First-principles data

one-shot HSE06 on r2SCAN+rVV10 orbitals and geometries predicts that free-standing GeO₂ in the rutile structure (P42/mnm, (110) slab, thickness = 6 cation layers) ((2×1) surface supercell, unpassivated, 2 La_Ge + 1 V_O per 36 Å², dopants in the top cation layer) (remark: not checked against measurements; the k-mesh can miss a band edge) has an ionisation energy I for the face near the dopant sites of 5.51 eV, an ionisation energy of the far face of 9.07 eV, a χ (dopant-side surface) of 2.11 eV, an EA (far face) of 5.67 eV and a calculated band gap (counting any surface states) of 3.40 eV. r2SCAN with HSE06 band edges predicts that a Sn substitutional on Se (Sn_Se) in cubic S₃SeZn₄ [P4̄3m, cubic] (ordered alloy, under the most favorable growth conditions for the defect, Δμ_Sn = 0 eV and Δμ_Se = -1.7 eV relative to the elemental phases) (remark: not checked against measurements) has a formation energy in the +2 charge state with the Fermi level at the valence band maximum of 0.97 eV, a formation energy in the +1 charge state with the Fermi level at the valence band maximum of 1.42 eV, a formation energy in the 0 charge state with the Fermi level at the valence band maximum of 2.85 eV, a formation energy in the -1 charge state with the Fermi level at the valence band maximum of 4.91 eV, a formation energy in the -2 charge state with the Fermi level at the valence band maximum of 7.63 eV and a formation energy with the Fermi level at midgap of 2.85 eV. PBEsol ΔSCF on r2SCAN+rVV10 geometries predicts that a surface In atom (bonded to 4 O, and to F of the adsorbate; 0.8 Å below the adsorbate-free surface's top heavy atom; one of 2 alike) beside reacted NF3 (split into NO (with O from the slab, on O) and 3 × F (on In)) on bare (111) surface of cubic bixbyite In₂O₃ (adsorbed at a surface density of 0.56 × 10¹⁴ per cm²) (remark: its lab check passed, but had no case like this; other products may be lower) has an indium 3d5/2 core-electron binding energy shift (ΔCEBE) from the same level in the substrate of 0.36 eV. RPBE on r2SCAN geometries gives Be diffusion via vacancies in tetragonal iridium(IV) oxide (IrO₂) [P4₂/mnm, tetragonal] (occupying the Ir lattice site, associated with a missing Ir atom) (remark: not checked against measurements; a structure wasn't relaxed in its final electronic state; a lower path may be missing; activation energies built on it missed their lab check) a migration barrier Em (∥ [11̄0]) of 3.22 eV, an upper-bound activation energy for migration in three dimensions of 3.56 eV and a peak energy of the highest impurity–vacancy exchange step, measured from the most strongly bound impurity–vacancy pair of 3.22 eV. r2SCAN ΔSCF on r2SCAN+rVV10 geometries gives a surface Ti atom (bonded to 5 O, and to F of the adsorbate; 0.8 Å below the adsorbate-free surface's top heavy atom; one of 2 alike) beside intact adsorbed hexafluorobutadiene on TiO₂(101) (anatase, clean surface) (adsorbed at a surface density of 0.86 × 10¹⁴ per cm²) (remark: its lab check passed, but had no case like this; at best metastable, as a reacted form is lower; less sure for a transition metal in a compound) a ΔBE_initial(Ti 2p3/2) vs. substrate peak of -0.31 eV. r2SCAN+rVV10 predicts that the reaction In(CH3)3(g) → In(CH3)2* + CH3* (dissociative adsorption) at two atoms of one trimer (bare As and bare As) on clean InAs(111)B-2×2 (1.92 nm² cell) (remark: not checked against measurements) has a binding energy before reaction (negative if bound) of -0.68 eV and a reaction energy relative to the separated reactants, product at the best site found of -1.30 eV. r2SCAN+rVV10//rev-vdW-DF2 predicts that the reaction Ir(CH2CHCH2)3* → Ir(CH2CHCH2)2(CH2CHCH)* + H* on Ir(111) precovered with 5.0 O per nm² (1.61 nm² cell) (remark: the same calculation in rev-vdW-DF2 missed its lab check on clean surfaces' barriers; the barrier may be far too high, as the top wasn't joined to the reactant; the barrier may be too low, as DFT didn't follow the whole path; any barrier to entering the layer is left out; no saddle, as the path falls straight to the products) has an Ea,app along the proposed path (gas-phase reactant as reference) of -1.61 eV. r²SCAN predicts that Be segregated at the Σ3 (111)[11̄0] symmetric tilt grain boundary in fcc Cu (Γ = 1/0.66 atoms/nm²) (remark: not checked against measurements) has a segregation energy to the free surface, referenced to a substitutional solute in bulk Cu, most favourable site on either fracture surface (negative favours segregation) of 0.00 eV. ωB97M-V/SMD//B3LYP-D4 gives the first transition state in the aqueous cleavage of the Si-O bond of Si(OH)3-OH by HF (4 further explicit waters, etchant at 1 mol/L, associative path; at this point: Si-F forms) a bond order (Wiberg) of the Si–O linkage to the departing fragment of 0.69, an IAO atomic charge at the Si centre of 1.92 e, a partial charge on the leaving oxygen from intrinsic atomic orbital analysis of -0.94 e and a Wiberg bond order (WBO) of the forming silicon–fluorine bond of 0.20. G0W0@ωB97X-D3(BJ)//ωB97X-D3(BJ) predicts that gaseous YCl2(NHMe) (name: dichloro(methylamido)yttrium) (remark: not checked against measurements) has a binding energy of occupied level 1 counted down from the HOMO, degenerate levels counted once of 9.3 eV, a binding energy of occupied level 2 counted down from the HOMO, degenerate levels counted once of 11.2 eV, a binding energy of occupied level 3 counted down from the HOMO, degenerate levels counted once of 11.4 eV, a binding energy of occupied level 4 counted down from the HOMO, degenerate levels counted once of 11.6 eV, a binding energy of occupied level 5 counted down from the HOMO, degenerate levels counted once of 11.8 eV and a binding energy of occupied level 6 counted down from the HOMO, degenerate levels counted once of 12.1 eV. PBEsol ΔSCF on r2SCAN+rVV10 geometries predicts that an I atom (bonded to Si, and to Hf of the surface) of intact adsorbed SiI4 on hydroxylated m-HfO₂(1̄11) slab with 2.3 singly coordinated and 2.3 bridge-bonded OH groups per nm² of surface (adsorbed at a surface density of 0.76 × 10¹⁴ per cm²) (remark: not checked against measurements; partly dissociated, with a bond stretched by over 18%; at best metastable, as a reacted form is lower) has an I 3d5/2 binding energy shift relative to I bonded to Si in gas-phase SiI₄ of -1.69 eV. r²SCAN predicts that a Si vacancy with added H near the interface of nitrided SiO2 on 4H-SiC(11-20) (2.2 Å deep in the 4H-SiC, measured from interface 1) (remark: one site in one model; this method missed its lab check) has a N–H bond length in charge state -1 of 1.019 Å, a harmonic N-H stretch wavenumber, charge state -1 of 3401 1/cm, an anharmonic N-H stretch wavenumber, charge state -1 of 3214 1/cm, a harmonic N-D bond-stretching wavenumber, charge state q = -1 of 2485 1/cm and an anharmonic N-D stretching frequency, charge state -1 of 2386 1/cm. rev-vdW-DF2//r2SCAN+rVV10 predicts that the reaction Fe(hfac)2* → Fe(hfac)2(g) at the added Fe atom (originally bonded to 4 Fe) on adatom-bearing Fe(110) (periodic surface cell, 1.44 nm² in area) (remark: not checked against measurements; crowded by its periodic images) has a ΔE_des of the etch product of 4.93 eV. ωB97M-V//ωB97X-D3(BJ) predicts that the gas-phase protolysis WO(OH)3F + H2O → WO(OH)4 + HF (remark: this method missed its lab check on transition metals' reaction enthalpies) has a ΔH_rxn at 298 K of 47.3 kJ/mol, a reaction Gibbs free energy (T = 100 °C, p = 1 bar) of 48.3 kJ/mol, a reaction Gibbs free energy (T = 200 °C, p = 1 bar) of 48.5 kJ/mol, a reaction Gibbs free energy (T = 300 °C, p = 1 bar) of 48.6 kJ/mol and a reaction Gibbs free energy (T = 400 °C, p = 1 bar) of 48.6 kJ/mol. r2SCAN+rVV10//rev-vdW-DF2 predicts that the reaction BH3* → BH2* + H* on Mo(110) precovered with 10.7 O per nm² (1.12 nm² cell) (remark: not checked against measurements; the layer rearranges into a higher form than its reference, and a lower one may exist; the layer rearranges into a lower form than its reference; the layer has a lower arrangement that the search missed) has a reaction energy at infinite separation of the adsorbed species of -0.20 eV. TASK predicts that a vacancy on the Si site near the interface of HfO₂/SiO₂ on Si₀.₇₅Ge₀.₂₅(001) pseudomorphic to Si (site 4.5 Å inside Si₀.₇₅Ge₀.₂₅ from interface 4, where the lower (001) face of Si₀.₇₅Ge₀.₂₅ meets SiO₂, with 1 Ge and 3 Si nearest neighbours) (remark: one site in one model; shallow levels aren't counted; includes a wider rearrangement of the stack) has an equilibrium trap charge state with the Fermi level at Ev of Si₀.₇₅Ge₀.₂₅ of 0.00 e and a lowest-energy charge state with the Fermi level at the Si₀.₇₅Ge₀.₂₅ CBM of -2 e.